DFT results

| formula | symmetry | system | theory | median free path (heat carriers) [nm] | median speed (heat carriers) [km/s] | median lifetime (heat carriers) [ps] |
|---|---|---|---|---|---|---|
| Zn2Sn2SbAs3 | C2 | at 600 K | r2SCAN+rVV10 | 98 | 2.3 | 40 |
| CuO8P2Sr2 | C2/m | at 600 K | r²SCAN | 6.6 | 2.7 | 2.0 |
| SrSe2O5 | P-1 | at 300 K | r²SCAN | 19 | 2.0 | 8.3 |
| BaMnS2 | Cmcm | at 300 K | r2SCAN+rVV10 | 8.2 | 2.1 | 4.1 |
| B2FO4Sb | P32 | at 600 K | r²SCAN | 18 | 2.9 | 4.1 |
| In2SnO5 | Pnma | at 300 K | r²SCAN | 19 | 2.9 | 5.7 |
| CuO6PdTe | C2/c | at 300 K | r²SCAN | 43 | 3.2 | 13 |
| Ag4MnGe2S7 | Cc | at 300 K | r²SCAN | 21 | 1.5 | 10 |
| As4BeSi2Zn | I-4 | at 300 K | r²SCAN | 420 | 3.0 | 140 |
| GaO6RuSb | P42nm | at 300 K | r²SCAN | 90 | 3.9 | 18 |
| F5GaMg | P212121 | at 300 K | r²SCAN | 24 | 2.9 | 6.2 |
| ordered CdSn0.5Si0.5P2 | I-4 | at 300 K | r²SCAN | 410 | 2.6 | 120 |
| Be2Te3Zn | Cc | at 300 K | r²SCAN | 210 | 2.3 | 78 |
| Al4GeO8 | C2/m | at 600 K | r²SCAN | 17 | 4.6 | 3.6 |
| STe2Y2 | Ibam | at 600 K | r2SCAN+rVV10 | 4.0 | 1.8 | 2.1 |
| CuIn5Te8 | P-42m | at 300 K | r2SCAN+rVV10 | 49 | 1.4 | 31 |
| strontianite (SrCO3) | Pnma | at 300 K | r²SCAN | 13 | 2.7 | 4.3 |
| Al4CuInS8 | R3m | at 300 K | r²SCAN | 92 | 3.3 | 21 |
| β-lead monoxide | Pbcm | at 300 K | r2SCAN+rVV10 | 21 | 1.6 | 14 |
| MoSi2-type PdTi2 | - | at 600 K | r²SCAN | 18 | 2.9 | 6.2 |
| KLa2TaO6 | C2/m | at 300 K | r²SCAN | 35 | 2.5 | 12 |
| half-Heusler ErNiSb | F-43m | at 300 K | r²SCAN | 36 | 2.4 | 17 |
| CaMo2O4 | Fd-3m | at 300 K | r2SCAN+U | 60 | 2.9 | 18 |
| Pt2Se3S | P-3m1 | at 600 K | r2SCAN+rVV10 | 53 | 2.4 | 19 |
| CuInS2 (copper indium sulfide) | Pna21 | at 300 K | r²SCAN | 200 | 2.1 | 70 |
| KO2Sc | R-3m | at 300 K | r²SCAN | 16 | 4.0 | 4.4 |
| Cl2CoO2Sr2 | I4/mmm | at 300 K | r2SCAN+U | 18 | 2.9 | 6.0 |
| As4BeMgSn2 | I-4 | at 300 K | r2SCAN+rVV10 | 220 | 2.2 | 80 |
| Ca2N8Si5 | Cc | at 600 K | r²SCAN | 17 | 4.5 | 3.8 |
| zircon-type neodymium vanadate | - | at 600 K | r²SCAN | 19 | 3.5 | 5.3 |
| ZrTeS2 | P21/m | at 300 K | r2SCAN+rVV10 | 55 | 2.3 | 20 |
| AuSTe2 | P-1 | at 300 K | r2SCAN+rVV10 | 10 | 1.3 | 7.2 |